Computed values

crystal & symmetry & system & method & plasma energy in r2SCAN, with any correction for spin-orbit coupling [eV] \\
\hline
Hf2B2N & R-3m & - & the bands' velocities (r2SCAN, with PBEsol's spin-orbit correction) & 4.54 \\
LuTe3 & Cmcm & spin-orbit: if heavy & the bands' velocities (r2SCAN, with PBEsol's spin-orbit correction) & 5.84 \\
Hf3AlB8 & P6/mmm & spin-orbit: if heavy & the bands' velocities (r2SCAN, with PBEsol's spin-orbit correction) & 3.95 \\
Pt$_{2}$Te$_{3}$ & R-3m, no. 166 & spin-orbit: if heavy & the bands' velocities (r2SCAN, with PBEsol's spin-orbit correction) & 2.91 \\
WZr$_{4}$Ge$_{3}$ & P-31m, no. 162 & spin-orbit: if heavy & the bands' velocities (r2SCAN, with PBEsol's spin-orbit correction) & 1.87 \\
V3WRe & I4mm & spin-orbit: if heavy & the bands' velocities (r2SCAN, with PBEsol's spin-orbit correction) & 5.90 \\
ScTeSe4 & C2/m & - & the bands' velocities (r2SCAN, with PBEsol's spin-orbit correction) & 2.30 \\
Hf$_{4}$SiB$_{7}$ & P-6m2, no. 187 & spin-orbit: if heavy & the bands' velocities (r2SCAN, with PBEsol's spin-orbit correction) & 6.03 \\
Ru$_{7}$W & P-6m2, no. 187 & - & the bands' velocities (r2SCAN, with PBEsol's spin-orbit correction) & 5.76 \\
BeHf$_{4}$B$_{7}$ & P-6m2, no. 187 & spin-orbit: if heavy & the bands' velocities (r2SCAN, with PBEsol's spin-orbit correction) & 5.09 \\
TlTi$_{2}$C & P6$_{3}$/mmc, no. 194 & spin-orbit: if heavy & the bands' velocities (r2SCAN, with PBEsol's spin-orbit correction) & 3.46 \\
Au$_{4}$Pd$_{4}$Sb & I4/mmm, no. 139 & spin-orbit: if heavy & the bands' velocities (r2SCAN, with PBEsol's spin-orbit correction) & 4.09 \\
RbAuZn2 & R3m & spin-orbit: if heavy & the bands' velocities (r2SCAN, with PBEsol's spin-orbit correction) & 5.27 \\
HfTaSi2AsSe & P4mm & spin-orbit: if heavy & the bands' velocities (r2SCAN, with PBEsol's spin-orbit correction) & 2.25 \\
Mo$_{2}$W$_{2}$P$_{3}$Te$_{2}$ & R3m, no. 160 & spin-orbit: if heavy & the bands' velocities (r2SCAN, with PBEsol's spin-orbit correction) & 2.95 \\
MoRe2B & Cmcm & spin-orbit: if heavy & the bands' velocities (r2SCAN, with PBEsol's spin-orbit correction) & 3.70 \\